DFT results

Formula	Case	Theory	Remark	Result
amorphous SiO2 with 4.1 F/nm²	ligand transfer F* + SiCl2(CH3)2 → Cl* + SiFCl(CH3)2, which hands Cl to a top Si atom (originally bonded to 3 O and 1 F), A = 1.45 nm² per surface cell	transition-state theory on rev-vdW-DF2//r²SCAN+rVV10	r2SCAN+rVV10 missed its lab check on barriers; one patch of a glass that a learned potential made	log10 of the reaction rate per free site (s⁻¹) from the gas at 1 Torr and 150 °C -16.5; log10 of the reaction rate per free site (s⁻¹) from the gas at 1 Torr and 250 °C -13.3; log10 of the reaction rate per free site (s⁻¹) from the gas at 1 Torr and 350 °C -11.1; log10 k_ads→TS (s⁻¹) at 150 °C, adsorbed state as reactant -9.6; log10 k_ads→TS (s⁻¹) at 250 °C, adsorbed state as reactant -5.5; log10 k_ads→TS (s⁻¹) at 350 °C, adsorbed state as reactant -2.8
2×1-reconstructed Si(001), otherwise H-terminated	reaction Si2H6(g) → Si2H5* + H* (dissociative adsorption) at the two atoms of one dimer (bare Si and bare Si), lateral cell area of 2.36 nm²	transition-state theory on HSE06-D3(BJ)//r²SCAN+rVV10 with a ωB97M-V cluster correction	r2SCAN+rVV10 missed its lab check on barriers	log10 of the reaction rate per free site in s⁻¹ from the gas at 1 Torr and 400 °C 3.3; log10 of the reaction rate per free site in s⁻¹ from the gas at 1 Torr and 600 °C 2.9; log10 of the reaction rate per free site in s⁻¹ from the gas at 1 Torr and 800 °C 2.8; log10 of the reaction rate per free site in s⁻¹ from the gas at 1 Torr and 1000 °C 2.7; log10 k_ads→TS (k in s⁻¹) at 400 °C 10.3; log10 k_ads→TS (k in s⁻¹) at 600 °C 10.8
otherwise H-covered Ge(001)-2×1	reaction H2S(g) → SH* + H* (dissociative adsorption) at the two atoms of one dimer (bare Ge and bare Ge), 2.56 nm² cell	transition-state theory on RPBE//r²SCAN+rVV10	r2SCAN+rVV10 missed its lab check on barriers	log10 of the reaction rate per free site in s⁻¹ from the gas at 1 Torr and 300 °C 1.4; log10 of the reaction rate per free site in s⁻¹ from the gas at 1 Torr and 400 °C 1.6; log10 of the reaction rate per free site in s⁻¹ from the gas at 1 Torr and 500 °C 1.7; log10 k_ads→TS (k in s⁻¹) at 300 °C 10.0
otherwise bare Si(001)-2×1 surface with a full top layer of Ge atoms	reaction AsH3(g) → AsH2* + H* (dissociative adsorption) at the two atoms of one dimer (bare Ge and bare Ge), lateral cell area of 2.36 nm²	transition-state theory on HSE06-D3(BJ)//r²SCAN+rVV10	r2SCAN+rVV10 missed its lab check on barriers	log10 of the reaction rate per free site in s⁻¹ from the gas at 1 Torr and 400 °C 3.5; log10 of the reaction rate per free site in s⁻¹ from the gas at 1 Torr and 600 °C 3.3; log10 of the reaction rate per free site in s⁻¹ from the gas at 1 Torr and 800 °C 3.2; log10 of the reaction rate per free site in s⁻¹ from the gas at 1 Torr and 1000 °C 3.2; log10 k_ads→TS (k in s⁻¹) at 400 °C 6.6; log10 k_ads→TS (k in s⁻¹) at 600 °C 8.0
non-crystalline Si3N4 with surface concentrations [NH2] = 4.3 nm⁻² and [NH] = 4.3 nm⁻²	etch step (*N)3SiF + H2O(g) → (*N)2SiF(OH) + *NH (H2O breaking the Si-N back bond), at the Si atom initially bonded to one F (1.61 Å) and three N (1.74, 1.74, 1.75 Å), 1.74 Å bond cleaved, 1.16 nm² surface cell	transition-state theory on r²SCAN+rVV10	this method missed its lab check on barriers; a lower path may exist; its edge-sharing tetrahedra may be unusually reactive; one patch of a glass that a learned potential made; one site of one small amorphous model; the surface is metastable, as it has a lower form	log10 of the reaction rate per free site in s⁻¹ from the gas phase at 1 Torr and 25 °C -23.3; log10 of the reaction rate per free site in s⁻¹ from the gas phase at 1 Torr and 250 °C -12.5; log10 of the reaction rate per free site in s⁻¹ from the gas phase at 1 Torr and 600 °C -6.6; log10 of the elementary-step rate constant in s⁻¹ from the adsorbed state at T = 25 °C -23.0; log10 of the elementary-step rate constant in s⁻¹ from the adsorbed state at T = 250 °C -8.1; log10 of the elementary-step rate constant in s⁻¹ from the adsorbed state at T = 600 °C -0.2